Calculated properties

yttrium-doped wurtzite GaN (16.7% of cation sites), biaxially strained (-1%) (0001) film, single Ga40Y8N48 SQS, coherent polarization reversal through the layered hexagonal phase by HSE06 on r²SCAN+rVV10 geometries (remark: not checked against measurements) => polarization reversal barrier 486.0 meV per formula unit